Calculated properties

Y3LuGa2B2 [Cm] | MACE-MPA-0 (machine-learned potential) (remark: doubtful: the cell and its end members may not have kept one structure) | mixing enthalpy with respect to Cm Y3LuB4 and Cm Y3LuGa4 209.3 meV per atom